{"formula": "hafnium silicate", "sg": "I4_1md", "xc": "revTPSS", "mh* (harmonic average over directions) [m_0]": 1.695}
{"formula": "VCl2", "sg": "C2/m", "xc": "hybrid DFT (HSE06)", "theoretical band gap [eV]": 4.1}